Simulation summary

diffusion of the pair of substitutional Cl and a vacancy on Al sites along the Σ5 (310)[001] symmetric tilt grain boundary in CsCl-type NiAl by r²SCAN (remark: not checked against measurements) -> segregation energy from the same defect in bulk NiAl (negative if bound) -2.39 eV
diffusion of the interstitial H along the coincidence interface of NiAl(110) with N-terminated wurtzite AlN(000-1), matched at 8:11 surface cells, rotated by 12.4°, AlN strained by 3.7% and -2.7% by GGA-PBEsol (remark: the same calculation in r2SCAN missed its lab check; an idealized interface) -> segregation energy from the same defect in bulk NiAl (negative if bound) -0.81 eV